Q: What does r2SCAN give for ScInAlAs3 in P3m1, no. 156?
A: The density of states within about 0.4 eV of the Fermi level is 0.227 states/eV per atom.

Task: estimate the r2SCAN+SOC result for a lead-on-indium substitution (site 2 of 2) in In2Ga2AsSb3 in R3m, no. 160 (1 in 8).
Answer: density of states within about 0.4 eV of the Fermi level 0.105 states/eV per atom

Task: estimate the GFN1-xTB (tight binding) result for TiPtS2Se2 in P-3m1, no. 164 (remark: doubtful: it relaxed to a cell whose proportions differ from the given one's by over 8%).
Answer: density of states within about 0.4 eV of the Fermi level 0.916 states/eV per atom

Q: What does PBEsol give for a neutral Nb vacancy in TiNbMoSi6 in P2 (36-atom cell)?
A: The density of states within about 0.4 eV of the Fermi level is 0.344 states/eV per atom.

Task: estimate the r2SCAN result for a neutral Pt vacancy in PtPdSe4 in P2/m (24-atom cell) (remark: doubtful: the cell, or its vacuum, may be too small for this result).
Answer: density of states within about 0.4 eV of the Fermi level 0.411 states/eV per atom

Q: What does r2SCAN give for a gallium-on-iron substitution in Sr2RuFeO6 in Fm-3m, no. 225 (1 in 4) (remark: not the ground state; doubtful: the cell isn't fully relaxed)?
A: The density of states within about 0.4 eV of the Fermi level is 0.142 states/eV per atom, the spin polarisation near the Fermi level is 15.44 %, the net spin moment of the cell is 25.95 μB and the largest spin moment on one atom is 3.834 μB.

Task: estimate the BLYP result for IrCo2NiAl4 in Pmm2, no. 25.
Answer: density of states within about 0.4 eV of the Fermi level 0.469 states/eV per atom, spin polarisation near the Fermi level 6.96 % and largest spin moment on one atom 0.369 μB

Task: estimate the PBE result for Sn substituting for In in hcp In in P63/mmc (1 in 36).
Answer: density of states within about 0.4 eV of the Fermi level 0.473 states/eV per atom

Q: What does PBE give for Ir3Pt in Pm-3m, no. 221?
A: The density of states within about 0.4 eV of the Fermi level is 1.295 states/eV per atom, the Drude plasma energy (mean over directions) is 9.123 eV, the resistivity times mean free path, ρλ (mean over directions) is 3.682 10⁻¹⁶ Ω m² and the energy of mixing from Pt and Ir in the Fm-3m structure is 93.90 meV/atom.

Task: estimate the r2SCAN result for a two-dimensional (2D) nanosheet of NbW2S6.
Answer: density of states within about 0.4 eV of the Fermi level 0.300 states/eV per atom

Task: estimate the r2SCAN result for TiWO4 in Pc, no. 7.
Answer: density of states within about 0.4 eV of the Fermi level 0.479 states/eV per atom

Q: What does r2SCAN give for AuCu3Sn4 in P-3m1?
A: The density of states within about 0.4 eV of the Fermi level is 0.316 states/eV per atom.